Crystal & Theory & Remark & log10 of the desorption rate constant in s⁻¹ at 200 °C & log10 of the desorption rate constant in s⁻¹ at 300 °C & log10 of the desorption rate constant in s⁻¹ at 400 °C \\
\hline
ring fragment cyclo[C(CHCH$_{3}$)CHCHCHCH] adsorbed on the Al-terminated NiAl(100) facet & detailed balance with unit sticking on RPBE//rev-vdW-DF2 & the same calculation in rev-vdW-DF2 missed its lab check on binding energies & -1.7 & 1.9 & 4.3 \\